| crystal | space group | case | method | remark | result | lab value |
|---|---|---|---|---|---|---|
| NiAgIn4 | P4/mmm | - | LDA | - | formation energy from the elements -0.04 eV per atom | - |
| AgTaTiW | P4mm | - | AM05 | - | near-Fermi-level density of states (DOS, window half-width ≈ 0.2 eV) 0.960 states/eV per atom; mean Fermi speed 3.355 10⁵ m/s | - |
| WC-type NbN | P-6m2 | +3.6% shear strain between [11-20] and [0001] | HSE06 | - | near-Fermi-level density of states (DOS, window half-width ≈ 0.2 eV) 0.033 states/eV per atom; total energy per atom referenced to zero strain 10.64 meV per atom; shear stress 8.863 GPa | - |
| ZnMoO4 (zinc molybdate) | P21/c | - | r²SCAN | doubtful: the cell may not be fully relaxed | cell parameter along the c axis 11.81 angstrom; density ρ 2.387 g/cm3 | ZnMoO4 (P-1): density 4.34 g/cm³ |
| GeHfO8Sn2 | Cmmm | - | r²SCAN | - | minimum optical phonon frequency ω_min at the Γ point (imaginary modes negative) 93.75 cm^-1; κl,avg (300 K) 18.50 W/m-K; mean κ_lat of the monoisotopic crystal at T = 300 K 18.88 W/m-K | - |
| SrBi2ZrO6 | R-3 | - | SCAN+rVV10 | doubtful | directionally averaged hole effective mass (harmonic mean) 1.161 mₑ | - |
| CSiSn2 | P3m1 | - | PBEsol | - | minimum optical phonon frequency ω_min at the Γ point (imaginary modes negative) -26.87 cm^-1 | - |
| Ir5Tl | Cmmm | on the lattice of Pt5Tl | r²SCAN | - | ⟨dNN⟩ 2.724 angstrom; mean Ir-site bond distance (CN = 12) 2.835 angstrom | - |